Calculated properties

LC-ωPBE-D3(BJ)/SMD//B3LYP-D4 gives the aqueous cleavage of the In-O bond of In(OH)2(H2O)-OZn(OH)(H2O)2 (a cluster model of an oxide of In, Ga, Zn or Sn, such as IGZO or ITO) by HF with H3O⁺ (pathway via initial coordination of the entering group to the metal, an alternative to the lowest one located, 3 additional explicit waters, preassembled etchant at 1 mol/L) (remark: this method missed its lab check; the metal has fewer neighbors than in many solids, so may react far more easily than its film; the metal may hold too few waters; ωB97M-V's barriers on metals are below measured ones; forms with a further bridge, which can be much lower, were left out) a Gibbs energy barrier at 25 °C (largest rise from the reactants or any minimum reached first) of 46.0 kJ/mol.
HSE06 on r²SCAN geometries gives an O atom (bonded to 1 In and 2 Zn; 3.09 Å from the defect) at an O vacancy holding one H (charge +1; as H on metal; the missing O was bonded to 2 In and 1 Zn; nearest metals In at 2.0 Å, Zn at 2.1 Å, In at 2.2 Å, In at 3.1 Å and Zn at 3.7 Å) in amorphous indium-zinc oxide (1:1 In:Zn) (remark: such values missed their lab check; a learned potential made the glass) a quadrupole coupling C_Q of ¹⁷O of 4.49 MHz.
rev-vdW-DF2 gives the AlH(CH3)2Cl + CoCl → Al(CH3)2Cl + CoHCl reaction with all species adsorbed on Al/Co-terminated CoAl(110) (remark: this method puts whole depositions too far uphill; the program warned about an electronic state) a reaction energy (each species adsorbed separately) of -0.06 eV.
LAK on r²SCAN geometries gives an O atom (bonded to 2 Ga and 1 Zn; 2.88 Å from the defect) at interstitial H (charge -1; as a hydroxyl; nearest metals In at 2.6 Å, Zn at 2.6 Å, Ga at 3.0 Å, Ga at 3.0 Å and Ga at 3.1 Å) in a-InGaZnO4 (low density, 5.24 g/cc) (remark: such values missed their lab check; a learned potential made the glass; metals trap two of the electrons, and in HSE06 such forms are almost never as stable as charge +1) a quadrupole coupling C_Q of ¹⁷O of 4.53 MHz.
PBEsol on rescaled r²SCAN geometries (VASP) predicts that Sc_Ga at the (111) CTB in GaAs (space group F-43m, #216) (twinned by rotation, not reflection, net charge 0) (remark: not checked against measurements) has a segregation energy (on the site nearest the fault plane, negative if bound) of -0.062 eV and a segregation energy (on the lowest site near the fault, negative if bound) of -0.060 eV.
r²SCAN+SOC + Boltzmann transport with a constant mean free path gives HfV2H4 (space group I4_1/a, #88) (r2SCAN-relaxed structure) (remark: the same calculation in r2SCAN missed its lab check) an ordinary weak-field Hall coefficient at 295 K (negative if electron-like) (field along a) of 1.28 ×10⁻¹⁰ m³/C, an ordinary weak-field Hall coefficient at 295 K (negative if electron-like) (field along c) of -3.90 ×10⁻¹⁰ m³/C and an ordinary weak-field Hall coefficient at 295 K (negative if electron-like) (averaged over directions) of -0.445 ×10⁻¹⁰ m³/C.
HSE06 gives self-trapped holes (a peroxide at charge +2) in amorphous In-Ga oxide (In:Ga = 1:2) (on atoms within a few Å of an O site at the top of the valence band, originally bonded to Ga at 1.85 Å, Ga at 1.89 Å, Ga at 1.92 Å) (remark: a learned potential made the glass; not checked against measurements, and a related check on crystals missed; one site in one model) a transition level below conduction band (+2/0) of 1.76 eV and a transition level above valence band (+2/0) of 1.20 eV.
r2SCAN gives Ag substitutionals on Si sites at the (011) TB in C54 TiSi2 (3.53 solute atoms per nm², axes named a < b < c) a shortest Ag-Si distance of 2.40 Å, a shortest Ag-Ti distance of 2.66 Å, a Bader charge of the Ag solute of -0.63 e and an expansion normal to the boundary, relative to the clean one of 0.17 Å.
HSE06 on r²SCAN geometries predicts that Si3Ge (P-4m2) with Ga on 12.5% of the Ge sites (1.5×10²¹ cm⁻³) (ordered alloy, periodic array of neutral dopants, at the undoped r2SCAN lattice, no spin-orbit coupling) (remark: this method missed its lab check) has a calculated change in the band gap on doping (between the host-like band edges) of -0.090 eV.
transition-state theory on r²SCAN+rVV10 gives the reaction H2(g) + CH3* → H* + CH4(g) (exchange with a surface group; the molecule's H atom bonds to the surface group's C atom, and the rest of the molecule stays on the surface) at a surface Ga atom on otherwise clean GaN(10-10) surface (H bonded to a neighbouring N, A = 1.32 nm² per cell) (remark: not checked against measurements) a log10 of the rate of crossing the barrier in s⁻¹ (from the gas at 1 Torr, per free site, 700 °C) of -1.8, a log10 of the rate of crossing the barrier in s⁻¹ (from the gas at 1 Torr, per free site, 900 °C) of -1.0 and a log10 of the rate of crossing the barrier in s⁻¹ (from the gas at 1 Torr, per free site, 1100 °C) of -0.3.
r²SCAN-D4//ωB97X-D3(BJ) predicts that the gas-phase reaction HfI4 + B(OH)(OSiH3)2 → Hf(OB(OSiH3)2)I3 + HI (second reactant: a molecular model of boron's hydroxyl; surface modeled: silica) (remark: not checked against measurements; another of the model's groups binds in the highest saddle, which may lie too low) has an activation enthalpy at 298 K (from separated reactants, singlet path) of 6.6 kJ/mol.
transition-state theory on HSE06-D3(BJ)//r²SCAN+rVV10 predicts that the reaction NH3(g) → NH2* + H* (dissociative adsorption) at two neighbouring top atoms (bare C and bare C) on 4H-SiC(000-1) with H on all other sites (surface cell area 0.98 nm²) (remark: r2SCAN+rVV10 missed its lab check on barriers; a spin crossing wasn't calculated) has a log10 of the rate of crossing the barrier in s⁻¹ (from the gas at 1 Torr, per free site, 1600 °C) of 4.8.